We ran HSE06 on r2SCAN+rVV10 geometries on rutile TiO2–GeO2 with (100) superlattice ordering (7 and 1 cation planes in turn, stress-free) (remark: not checked against measurements) and found that its energy relative to 0.875 rutile TiO2 + 0.125 rutile GeO2 is 8.1 meV per formula unit.